a-SiO₂ with CH₃ bonded to surface Si at 4.1 groups/nm², C atom (in a molecule with no bond to the surface; bonded to 2 H, C and Ga; one of 3 alike) of intact adsorbed GaEt3, θ = 0.69 nm⁻² by r2SCAN on r2SCAN+rVV10 geometries (remark: one small patch, and a learned potential made the glass) -> Bader effective charge of carbon in the ground state -0.35 e, q_Bader(C) with the core hole (hole charge included) -1.16 e, Bader electron gain ΔN of the adsorbate in response to core ionization (overestimates the transferred charge) 0.06, peak-to-peak variation of the initial-state carbon 1s shift among like atoms 0.11 eV